DFT-PBEsol run on Hg1 S4 Te1 Zn4 (space group R3m) finished: lowest zone-center optical phonon frequency (negative if imaginary) = 26.69 cm-1
hybrid DFT (HSE06) run on Mn2P (space group I4/mcm), +2.4% shear strain between [001] and [110] finished: lowest zone-center optical phonon frequency (negative if imaginary) = 219.2 cm-1
DFT-PBEsol run on Ag2 Al1 Pd2 (space group I4/mmm) finished: lowest zone-center optical phonon frequency (negative if imaginary) = 86.03 cm-1, ρ_ab (phonon-limited, 300 K) = 4.154 μΩ·cm, e-ph resistivity at 300 K (I ∥ c) = 3.127 μΩ·cm, electron-phonon coupling strength λ = 0.136, electron mean free path λ (300 K) = 35.38 nm
PET-OMAD-S (machine-learned potential) run on B2 Mo1 Nb1 (space group Amm2) finished: lowest zone-center optical phonon frequency (negative if imaginary) = 204.3 cm-1